Calculated properties

DFT-PBE gives SrLaScO₄ (space group Aem2, #39) (no spin) a calculated minimum direct band gap of 3.79 eV.
DFT-HSE06 gives ordered Cd₀.₅Zn₀.₅O (space group P3m1, #156) a calculated minimum direct band gap of 1.51 eV, a density of 6.20 g/cm^3 and an energy relative to the most stable decomposition products of 62 meV atom⁻¹.
DFT-HSE06 predicts that SrI₂ (space group Pnnm, #58) has a calculated minimum direct band gap of 4.83 eV.
r2SCAN+D4 gives PNH₃Cl₃ (space group Cm, #8) a calculated minimum direct band gap of 3.66 eV.
r2SCAN+U gives MnPd₃O₄ (space group Cmmm, #65) a calculated minimum direct band gap of 0.38 eV.
DFT-HSE06 predicts that Zr3N2Se2Br2 (space group R-3m) has a calculated minimum direct band gap of 1.80 eV.
DFT-HSE06 predicts that SnP₂Se₆ (space group R3, #146) has a calculated minimum direct band gap of 1.36 eV.
DFT-HSE06 predicts that FrFeF₃ (space group C2/c, #15) has a calculated minimum direct band gap of 3.19 eV and a density of 5.55 g/cm^3.
PBE0 predicts that CsTlF2 (space group Fd-3m) has a calculated minimum direct band gap of 5.77 eV, a bandgap calculated with spin–orbit coupling (SOC) of 5.58 eV, a density of 6.22 g/cm^3 and an energy relative to the most stable decomposition products of 44 meV atom⁻¹.
DFT-r2SCAN gives TiGeO3 (space group R-3) a calculated minimum direct band gap of 1.75 eV.
DFT-HSE06 gives Ra₂AcNbO₆ (space group C2/m, #12) a calculated minimum direct band gap of 4.62 eV, a density of 8.39 g/cm^3 and an energy relative to the most stable decomposition products of 15 meV atom⁻¹.
DFT-r2SCAN predicts that SrZnAsF (space group P4/nmm, #129) has a calculated minimum direct band gap of 1.07 eV.